alpha-quartz SiO2, S–Ga complex (S_O–Ga_Si), charge +2, C1 symmetry, local vibrational mode: the only one, mainly a stretch of O-S, in a phonon gap; HSE06 at r²SCAN's lattice (remark: its lab check passed, but had no case like this; may lie within the host's longitudinal optical band); mode frequency (harmonic) 937 cm⁻¹